First-principles data

When a near-interface Ge dangling bond with three Ge back-bonds at GeO2/Ge(111) (1.0 Å into the Ge from interface 1, total charge 0, reaction: Ge• + H2 → Ge-H + H) is calculated with DFT-r2SCAN (remark: one path at one site in one model; the released atom ends up bonded, not free; may include a change elsewhere in the stack; not checked against measurements), the saddle-point energy relative to the neutral dangling bond and H2 at infinite separation is 1.38 eV and the EFS − E(DB⁰) − E(H2, gas) is 0.51 eV.